Calculated properties

Calculations on the gas-phase reaction GaBr3(NH3) → GaBr3 + NH3 with CCSD(T)//PBE0-D3(BJ) yield a bond dissociation enthalpy at 298 K of 120.8 kJ/mol.
With rev-vdW-DF2, we obtain for NO on Ir(111) (slab cell with a surface area of 1.03 nm²) a mean adsorption energy per adsorbate at 15.5 per nm² (negative values mean binding) of -1.64 eV.
Calculations on O_N in cubic BN in No. 216 (total magnetic moment 1 μB for q = 0 and 0 μB for q = -1) with HSE06 (remark: one charge is never the lowest (negative U); such values missed their lab check) yield a reorganization energy in charge state 0, from the optimized geometry of charge state -1 of 2.07 eV, a S (q = 0, from the q = -1 geometry) of 21, an effective vibrational quantum ħΩ at charge 0 along the generalized coordinate Q between charge states 0 and -1 of 97 meV, a reorganization energy in charge state -1, from the optimized geometry of charge state 0 of 0.91 eV, a S (q = -1, from the q = 0 geometry) of 8.5 and an effective vibrational quantum ħΩ at charge -1 along the generalized coordinate Q between charge states 0 and -1 of 100 meV.
Calculations on an isolated P adatom on clean Ta-terminated θ-TaN(0001) with rev-vdW-DF2 yield a shortest distance to an Ta atom at the most stable adsorption site of 2.50 Å, an adatom z coordinate at its ground-state site, with the clean surface's topmost atom at z = 0 of 1.83 Å, a Bader charge at the lowest-energy site of -0.96 e and an absolute Hirshfeld spin moment of the adatom at its most stable site of 0.00 Bohr magnetons.
With HSE06 on r2SCAN geometries, we obtain for an In atom (bonded to 5 O; 2.75 Å from the defect) at interstitial H (charge +1; as a hydroxyl; nearest metals In at 2.6 Å, Zn at 2.6 Å, Ga at 2.7 Å, In at 2.8 Å and Zn at 2.8 Å) in amorphous InGaZnO4 of low density (5.24 g/cm³) (remark: such values missed their lab check, which had only other elements; a learned potential made the glass) a C_Q (e²qQ/h) of ¹¹⁵In of -217 MHz.
With ωB97M-V//ωB97X-D3(BJ), we obtain for gaseous SnHEt (name: ethylhydridotin) (remark: not checked against measurements) a VIE of 8.19 eV, an adiabatic ionization potential of 7.84 eV, a VEA of 0.88 eV, an adiabatic electron affinity of 0.95 eV and an anion VDE of 0.97 eV.
With r²SCAN, we obtain for Ni_i in hexagonal TaSi2 in No. 180 a partial charge on nickel from Bader analysis of -2.22 e, an atomic magnetic moment of nickel of 0.0 Bohr magnetons, a defect relaxation volume of 15.5 Å^3, a shortest nickel-silicon distance of 2.07 Å and a shortest nickel-tantalum distance of 2.66 Å.
With one-shot HSE06 on r2SCAN+rVV10 orbitals and geometries, we obtain for a free-standing (112) film of 8 cation layers cut from tetragonal (P42/nmc) ZrO2 (indexed on a 3.6 × 3.6 × 5.2 Å cell, with 1 HF taken up on each face per 37 Å² cell) (remark: not checked against measurements; it may have no barrier to the lower form; sensitive to the arrangement of H; only metastable) a Δ(E_vac − E_VBM) relative to the bare film (bulk VBM, mean of the two faces) of 2.39 eV.
With rev-vdW-DF2, we obtain for dissociation of adsorbed Pt(CH2) into Pt* and CH2* on Pt(111) (remark: this method missed its lab check) a forward barrier E_a,fwd, referenced to the adsorbed reactant of 0.74 eV.
Calculations on an O atom (bonded to 3 Ga; 3.62 Å from the defect) at an O vacancy holding one H (charge -1; as H on metal; the missing O was bonded to 3 Ga; nearest metals Ga at 1.9 Å, Ga at 2.0 Å, Ga at 2.6 Å, Ga at 3.2 Å and Ga at 3.4 Å) in amorphous indium gallium oxide with an atomic In:Ga ratio of 1:5 with r²SCAN (remark: not checked against measurements; a learned potential made the glass; metals trap two of the electrons, and in HSE06 such forms are almost never as stable as charge +1; without the cell's charged background, about 0.2 eV higher per unit of positive charge; with the core hole its sign may differ) yield an initial-state oxygen 1s core-electron binding energy minus its mean value in the film without defects of -0.14 eV and an initial-state chemical shift of the O 1s XPS binding energy from the same atom's defect-free value of -0.15 eV.
With r2SCAN+rVV10, we obtain for tetragonal (P42/nmc) ZrO2 with Gd on 12.5% of the cation sites and compensating vacancies on 3.12% of the O sites (clamped to the polar phase's (111) plane at +2% biaxial strain, in its own lowest orientation, one quasi-random Zr28Gd4O62 cell) (remark: not checked against measurements; the tetragonal cell is distorted, and is tetragonal only on average) a mean electronic dielectric constant of 4.92.
Calculations on solution-phase Si–Cl scission by HF (halogen-etched silicon model cluster SiH(SiH3)2–Cl, water as solvent) (3 added explicit waters, c(etchant) = 1 mol/L, along the associative path) with LC-ωPBE-D3(BJ)/SMD//B3LYP-D4 (remark: this method missed its lab check) yield an activation free energy at 25 °C (largest rise from the reactants or any earlier minimum) of 34.4 kJ/mol and a base-10 logarithm of the per-bond Eyring rate in s⁻¹ at 25 °C and an etchant concentration of 1 mol L⁻¹ of 6.8.
Calculations on Si3H8 adsorbed on Si-terminated NbSi2(10-12) with r2SCAN+rVV10//rev-vdW-DF2 (remark: the same calculation in rev-vdW-DF2 missed its lab check on binding energies; some starts fell apart, so it may be short-lived) yield a Gibbs adsorption energy within the harmonic approximation at 200 °C and 10 Pa of -0.19 eV, a Gibbs adsorption energy within the harmonic approximation at 300 °C and 10 Pa of 0.12 eV and a Gibbs adsorption energy within the harmonic approximation at 400 °C and 10 Pa of 0.42 eV.
With transition-state theory with Eckart tunneling on ωB97M-V//ωB97X-D3(BJ), we obtain for the gas-phase ligand exchange SiCl4 + SiH2Cl2 → SiHCl3 + SiHCl3 (remark: not checked against measurements) a log10 k at 100 °C (high-pressure limit, k in cm³ molecule⁻¹ s⁻¹) of -40.9, a log10 k at 200 °C (high-pressure limit, k in cm³ molecule⁻¹ s⁻¹) of -35.4, a log10 k at 300 °C (high-pressure limit, k in cm³ molecule⁻¹ s⁻¹) of -31.8 and a log10 k at 400 °C (high-pressure limit, k in cm³ molecule⁻¹ s⁻¹) of -29.2.
Calculations on gaseous Si(NMe2) with PBE0-D3(BJ) yield a coordination bond length Si-N, central atom to ligand of 1.710 Å, an IAO charge on the central Si of 0.20 e and a net atomic charge of the central silicon atom by Bader partitioning of 0.74 e.
With PBEsol (partly with r2SCAN force constants) + T-matrix and Boltzmann transport, we obtain for H_i in diamond-cubic Ge (charge state +1, free-carrier scattering neglected) (remark: the same calculation in r2SCAN missed its lab check on dopants that give free carriers; the host's gap nearly or wholly closes in this functional; rough, as an atom is too loosely held to be harmonic) a defect density threshold for 10% suppression of κ_ph at room temperature of 5.2e+19 cm⁻³.
With transition-state theory on r2SCAN+rVV10, we obtain for RuO4 adsorbed on a full inhibitor layer of acetic acid (bound by AcOH + OH* → C2H3O2* + H2O; 3.4 per nm²) on amorphous SiO2 with 4.1 OH/nm² (lateral cell area 1.45 nm², under 10 Pa of gas) (remark: not checked against measurements; one patch of a glass that a learned potential made; the slab has a lower form; with estimated vibrations) a base-10 logarithm of the equilibrium fractional coverage of the intact adsorbate at 250 °C, without reactions of -6.5.
Calculations on vacancy-compensated Ca-doped Pca2₁ Hf0.5Zr0.5O2, Ca on 3.12% of cation sites and vacancies on 1.56% of O sites ((111) growth plane, -1% biaxial strain, disorder represented by a single quasi-random Zr16Hf15CaO63 supercell) with r2SCAN+rVV10 yield a Z*(Ca), mean of 2.55 e, a Z*(Hf), mean of 5.22 e, a Z*(Zr), mean of 5.30 e and a Z*(O), mean of -2.63 e.
With scalar-relativistic r2SCAN, we obtain for a single gas-phase pair of neutral Zr and Hg atoms (lowest state identified, spin-unrestricted SCF) a S² expectation value at an internuclear distance of 0.35 Å of 0.00, a S² expectation value at an internuclear distance of 0.4 Å of 6.01, a S² expectation value at an internuclear distance of 0.45 Å of 2.96, a S² expectation value at an internuclear distance of 0.5 Å of 6.01, a S² expectation value at an internuclear distance of 0.6 Å of 6.02 and a S² expectation value at an internuclear distance of 0.7 Å of 6.01.
With r²SCAN, we obtain for an O atom (bonded to 3 Ga at 1.84 to 2.06 Å) in amorphous Ga2O3 (a-Ga2O3) (defect-free quenched configuration #3) (remark: such values missed their lab check; a learned potential made the glass) a nuclear quadrupole coupling constant C_Q of ¹⁷O of 5.80 MHz and an asymmetry η_Q of the quadrupole coupling tensor of 0.54.
With RPBE on rescaled r2SCAN geometries, we obtain for a free-standing 1.17 nm thick (001) film of tetragonal TaAs in No. 109 (8 atomic layers thick, inequivalent surfaces, Ta termination on top) (remark: not checked against measurements) a per-atom excess energy E_exc vs. bulk (0 K) of 0.360 eV per atom and an excess energy normalized by the nominal surface area at 0 K of 1.91 J/m².
With RPBE//r2SCAN+rVV10, we obtain for the removal of one surface atom as GaCl3(g) on GaN(0001) with every outermost Ga singly capped (OH:H2O = 3:1), after adsorptive uptake of 5.7 HCl nm⁻² (1.05 nm² slab cell) (remark: not checked against measurements; a rebuilt layer, which a real surface needn't reach; an upper bound; the polar slab has an unscreened field; the starting surface has a lower form) a minimum removal energy over the sites sampled, any ligands coming from the surface of 0.95 eV.
With PBE0-D3(BJ)/SMD//B3LYP-D4, we obtain for the aqueous cleavage of the Si-Cl bond of Si(OSiH3)3-Cl (a cluster model of SiO2 with leftover Cl) by acid hydrolysis with H3O⁺ (3 added explicit waters, c(etchant) = 1 mol/L, along the associative path) (remark: this method missed its lab check; the change with temperature is unreliable; probably too high, as the hydronium must stay beside the bond) a base-10 logarithm of the per-bond Eyring rate in s⁻¹ at 80 °C and an etchant concentration of 1 mol L⁻¹ of -1.2 and a base-10 logarithm of the per-bond Eyring rate in s⁻¹ at 160 °C and an etchant concentration of 1 mol L⁻¹ of -0.8.
With transition-state theory on CCSD(T)//PBE0-D3(BJ), we obtain for the gas-phase reaction WO(NMe2)4 → W(O)H(NMe2)3 + MeN=CH2 (remark: not checked against measurements) a log10 of the high-pressure-limit unimolecular rate constant k∞ in s⁻¹ at 200 °C of -5.0, a log10 of the high-pressure-limit unimolecular rate constant k∞ in s⁻¹ at 300 °C of -1.9 and a log10 of the high-pressure-limit unimolecular rate constant k∞ in s⁻¹ at 400 °C of 0.3.
With rev-vdW-DF2, we obtain for an ordered monolayer of the thiol C4H10S (R-SH → RS* + ½ H2, R = butyl) on clean rhodium (111) surface (5.36 × 10¹⁴ molecules/cm², 1 per cell) (remark: not checked against measurements) an energy change per molecule on reaction of the gas with the uncoated surface (negative if energy is released) of -2.10 eV, a grafting energy per unit area from the vapour onto the ungrafted surface (negative = favourable) of -11.2 eV/nm² and a WF of the uncoated surface of 5.46 eV.
With HSE06-D3(BJ)//r2SCAN+rVV10, we obtain for a neutral Al atom on Ga's site in H-covered GaN(0001) (H on three top atoms in four, 1.05 nm² cell) (remark: r2SCAN+rVV10 missed its lab check) a segregation energy from the fifth atomic layer to the top atomic layer (a covered site) (negative if favourable) of 0.59 eV, a segregation energy from the fifth atomic layer to the top atomic layer (a threefold site) (negative if favourable) of 0.34 eV and an E_seg (atomic layer 5 → 3, negative if favorable) of 0.00 eV.
Calculations on As_Si in beta-Si3N4 (charge 0, spin 1/2, about Cs symmetry, nucleus: Si with 4 N at 1.68 to 1.73 Å, 3.02 Å from the atom with the most spin, mean of 2 alike) with HSE06 (remark: this charge is never the stable one; the isotropic part lacks core polarization) yield a ²⁹Si principal hyperfine coupling constant (smallest in magnitude) of -15.5 MHz, a ²⁹Si A-tensor principal component of second-largest magnitude of -15.5 MHz and a ²⁹Si A-tensor eigenvalue of greatest magnitude of -25.5 MHz.
With optB88-vdW//rev-vdW-DF2, we obtain for the reaction MoH2Cp2* → MoHCp2* + H* on Mo(110) precovered with 1.1 (Cp) per nm² (slab cell with a surface area of 1.75 nm²) (remark: the same calculation in rev-vdW-DF2 missed its lab check on clean surfaces' barriers; the barrier may be far too high, as the path may not begin at the reactant's lowest pose; only an estimate, as no saddle converged) an apparent activation barrier, referenced to the gas-phase reactant of -3.79 eV.
With r2SCAN+rVV10, we obtain for the etch step *WO2Cl + *Cl → WO2Cl2(g) (the W is an adatom, and takes Cl from the terrace) on W(110) with 3.5 Cl/nm² on the terrace (1.13 nm² slab cell) a zero-point vibrational energy correction to the activation barrier of -0.01 eV and a zero-point contribution to ΔE_rxn to the separated products of -0.02 eV.
Calculations on free-standing monolayer 1T-ZrSe2 with HSE06 (remark: such values missed their lab check) yield a valence band edge position relative to vacuum of -6.18 eV.
Calculations on a Zn atom (neighbours O at 1.89, 1.97 and 2.07 Å; H at 1.62 Å; nearest metal Zn at 2.62 Å; 1.62 Å from the defect) at an O vacancy holding two H (charge 0; as two H on metals; the missing O was bonded to 2 In, 1 Ga and 1 Zn; nearest metals In at 2.1 Å, In at 2.1 Å, Ga at 2.3 Å, Zn at 2.8 Å and Ga at 3.3 Å) in amorphous InGaZnO_x (In/Ga/Zn molar ratio 3/1/2) with HSE06 ΔSCF on r2SCAN geometries (remark: not checked against measurements; a learned potential made the glass; includes a lasting rearrangement of the glass) yield a Zn 2p core-level binding energy shift relative to the Zn average in the defect-free film of -0.35 eV.
Calculations on the gas-phase reaction Pb(NEtMe)4 → Pb(NHMe)(NEtMe)3 + C2H4 with transition-state theory on PBE0-D3(BJ) (remark: not checked against measurements) yield a log10 of the high-pressure-limit unimolecular rate constant k∞ in s⁻¹ at 200 °C of -12.2, a log10 of the high-pressure-limit unimolecular rate constant k∞ in s⁻¹ at 300 °C of -7.7 and a log10 of the high-pressure-limit unimolecular rate constant k∞ in s⁻¹ at 400 °C of -4.5.